Ag3Fe [Pm-3m, #221]
functional: GGA-PBE
remark: not the ground state
V/N: 16.9 Å³ per atom

Cd2SSe [P-4m2, #115]
functional: GGA-PBE
V/N: 28.1 Å³ per atom